compound, symmetry, method, result
Co1 O7 P2 Zn1, C2, r2SCAN+U, largest sphere-integrated spin magnetic moment 2.63 μB
Al1 Pd4 Zn1, Pnma, DFT (r2SCAN), maximum ρλ over the transport axes 15.4 ×10⁻¹⁶ Ω m²
Fe2Rh3Pd, P4/mmm, DFT (r2SCAN), 3d orbital population per Fe atom (occupied states) 6.4; occupied Fe 3d band centre relative to E_F -3.79 eV; 4d orbital population per Rh atom (occupied states) 8.3; occupied Rh 4d band centre relative to E_F -2.79 eV; 4d orbital population per Pd atom (occupied states) 9.3; occupied Pd 4d band centre relative to E_F -2.58 eV
As2 In1 Li1 Rb2, Ibam, r2SCAN+rVV10, rubidium electric field gradient (V_zz) -1.33 ×10²¹ V/m²; asymmetry parameter of the electric field gradient at Rb 0.51; Rb quadrupolar coupling magnitude 4.29 MHz; highest ν_NQR(Rb) 2.23 MHz; lithium electric field gradient (V_zz) 0.08 ×10²¹ V/m²; asymmetry parameter of the electric field gradient at Li 0.88
MgPb2As2, Cmc21, r2SCAN+rVV10 shifted to the HSE06 gap, long-wavelength refractive index 4.86; high-frequency dielectric constant ε_∞ 23.6; n(589 nm) 4.90; long-wavelength Δn 0.389; optical anisotropy Δn (589 nm) 1.178; lowest photon energy with direct absorption coefficient α_dir ≥ 1 μm⁻¹ 0.74 eV
Mn2Pd8Ga, Immm, DFT (r2SCAN), Mn-3d N(E_F) per eV per Mn atom 0.20; Pd-4d N(E_F) per eV per Pd atom 0.34; Ga-4s N(E_F) per eV per Ga atom 0.095; Ga-4p N(E_F) per eV per Ga atom 0.33
Ir3 Mg2 V1, Cmmm, DFT (r2SCAN), 3d orbital population per V atom (occupied states) 3.8; occupied V 3d band centre relative to E_F -3.53 eV; 5d orbital population per Ir atom (occupied states) 8.3; occupied Ir 5d band centre relative to E_F -3.48 eV
Al3 Cu2 Fe1 Sc1 Zr2, Amm2, DFT (r2SCAN), 3d orbital population per Sc atom (occupied states) 1.8; occupied Sc 3d band centre relative to E_F -1.82 eV; 4d orbital population per Zr atom (occupied states) 3.2; occupied Zr 4d band centre relative to E_F -1.80 eV; 3d orbital population per Fe atom (occupied states) 6.9; occupied Fe 3d band centre relative to E_F -2.09 eV